[HSE06 on r²SCAN geometries] P-doped InGaZnO4 (R3m, 11.1% of Zn sites substituted, 1.4×10²¹ cm⁻³), crystal with Ga and Zn in separate layers, periodic array of neutral dopants, at the undoped r2SCAN lattice, site symmetry m, no spin-orbit coupling (remark: not checked against measurements; the host is distorted throughout the cell; another form is close in energy, and other methods may prefer it; the valence band edge is ill-defined): shift on doping of the fourth-lowest level into which the valence band edge splits = 0.248 eV, spectral weight of the fourth-lowest level into which the valence band edge splits = 13 %